DFT (r2SCAN) predicts that Co2PtSb6 [P-31m] has a nearest neighbours (Co–Sb) of 2.50 Å and a nearest neighbours (Pt–Sb) of 2.69 Å.
r²SCAN+U predicts that Cs4Mn2PdF12 [I41/amd, #141] has an energy above hull of 25 meV/atom and a density of 4.60 g/cm³.
DFT (r2SCAN) predicts that LiCa2IO6 [P21/c, #14] has an elastic constant (C44) of 78.5 GPa, an elastic constant (C55) of 63.4 GPa, an elastic constant (C66) of 35.3 GPa, an elastic constant (C15) of 3.1 GPa, an elastic constant (C25) of -5.5 GPa and an elastic constant (C35) of 1.3 GPa.
DFT (r2SCAN) gives Hf5Mn4Co [P4/mmm, #123] a calculated band gap of 0.00 eV.
r²SCAN+U predicts that LiCr(PO4)F [P-1] has a magnetisation of 0.41 T.
DFT (r2SCAN) predicts that Ca3Au2Ga [P4/mmm, #123] has a wavelength (dip in reflectance) of 560 nm and a reflectance (dip in reflectance) of 48 %.
r²SCAN shifted to the HSE06 gap gives KWSbO6 [Ima2, #46] a refractive index at 589 nm (along a) of 1.94, a refractive index at 589 nm (along b) of 1.98 and a refractive index at 589 nm (along c) of 1.95.
DFT (r2SCAN) gives Fe2MnGa [Immm, #71] a magnetisation of 1.92 T and a spin polarisation at Fermi level of -41 %.
DFT (r2SCAN) predicts that Ca4CuAl3 [Pmm2] has an absorption of a small sphere in water (400 to 700 nm) of 37 μm²/μm³ and an absorption of a small sphere in water (700 to 1350 nm) of 5.9 μm²/μm³.
DFT (r2SCAN) gives Ca5Hg3 [I4/mcm] a states at the Fermi level per eV per atom of its element (Ca 3d) of 0.70 and a states at the Fermi level per eV per atom of its element (Hg 5d) of 0.013.
DFT (r2SCAN) gives K3Mg2SbO6 [C2/m, #12] a calculated least direct gap with spin-orbit coupling of 4.21 eV.
DFT (r2SCAN) predicts that NbMnNi4 [C2/m, #12] has a formation energy of -0.18 eV per atom.
DFT (r2SCAN) predicts that Co3CuAl4 [P4/mmm, #123] has an elastic constant (C11) of 278 GPa, an elastic constant (C12) of 106 GPa, an elastic constant (C13) of 121 GPa, an elastic constant (C33) of 238 GPa, an elastic constant (C44) of 145 GPa and an elastic constant (C66) of 141 GPa.
r²SCAN+U gives NiCo3F8 [P1, #1] a bulk modulus of 84 GPa.
r²SCAN+U predicts that MnScPaO6 [P312, #149] has a nearest neighbours (Mn–O) of 1.91 Å, a nearest neighbours (Sc–O) of 2.08 Å and a nearest neighbours (Pa–O) of 2.19 Å.
r²SCAN+U+rVV10 shifted to the HSE06 gap gives HgV2Cl4 [C2/m] a refractive index at long wavelengths of 1.89, an electronic permittivity of 3.58, a refractive index at 589 nm of 1.96, a birefringence at long wavelengths of 0.155, a birefringence at 589 nm of 0.216 and a Abbe number of 16.
r²SCAN+rVV10 gives Ca3SnBi4 [Pmn21] a plasma frequency of 2.22 eV, a rms Fermi velocity of 4.08 ×10⁵ m/s, a resistivity times mean free path of 46.7 ×10⁻¹⁶ Ω m², a lowest plasma frequency of 1.62 eV, a highest plasma frequency of 3.04 eV and a resistivity times mean free path along best axis of 28.9 ×10⁻¹⁶ Ω m².
DFT (r2SCAN) gives VPd3Au12 [P4/mmm, #123] a states at Fermi level with spin-orbit coupling of 0.47 per eV per atom.
DFT (r2SCAN) predicts that Mg3Pd3AgZn2 [P-62m] has a permittivity at 633 nm (ε1) of -8.3 and a permittivity at 633 nm (ε2) of 15.
DFT (r2SCAN) predicts that Au4Sn2BiSb [I4/mmm, #139] has a permittivity at 633 nm (ε1) of -25 and a permittivity at 633 nm (ε2) of 25.
DFT (r2SCAN) gives Fe3NiP8 [P2/m] an electrons per atom (filled shells, Fe 3d) of 7.0, a band centre from the Fermi level (filled shells, Fe 3d) of -2.25 eV, an electrons per atom (filled shells, Ni 3d) of 8.7, a band centre from the Fermi level (filled shells, Ni 3d) of -3.39 eV, an electrons per atom (filled shells, P 3p) of 3.4 and a band centre from the Fermi level (filled shells, P 3p) of -4.49 eV.
r²SCAN+U gives CsFeO2 [Fd-3m] a distance to the next valence band of its spin of 0.00 eV.
r²SCAN shifted to the HSE06 gap + spin-orbit coupling gives CdI2-type MgI2 [P-3m1] a refractive index at long wavelengths of 2.07, an electronic permittivity of 4.27, a refractive index at 589 nm of 2.14, a birefringence at long wavelengths of 0.037, a birefringence at 589 nm of 0.043 and a Abbe number of 22.
DFT (r2SCAN) gives Rh6In2N [Fm-3m, #225] a states at the Fermi level of 0.72 per eV per atom.